Task: estimate the r2SCAN result for Ni$_{5}$Pt$_{3}$O$_{12}$ (P1).
Answer: ρ 9.13 g cm⁻³, ΔE vs. competing phases 49 meV atom⁻¹, cohesive energy (E$_{coh}$) 4.59 eV/atom and density of states at the Fermi energy 0.12 per eV per atom

Q: What does r2SCAN give for Pd4Pt2AsTe11 (P-3m1)?
A: The ρ is 8.58 g cm⁻³, the ΔE vs. competing phases is 39 meV atom⁻¹, the cohesive energy (E$_{coh}$) is 3.43 eV/atom and the density of states at the Fermi energy is 0.40 per eV per atom.

Task: estimate the r2SCAN result for Zr2CuSb3 (P-4m2).
Answer: ρ 7.63 g cm⁻³, ΔE vs. competing phases 65 meV atom⁻¹, cohesive energy (E$_{coh}$) 4.35 eV/atom and density of states at the Fermi energy 0.45 per eV per atom

Task: estimate the r2SCAN result for Sn7Nb12O44 (P-1).
Answer: ρ 5.72 g cm⁻³, ΔE vs. competing phases 28 meV atom⁻¹ and cohesive energy (E$_{coh}$) 6.09 eV/atom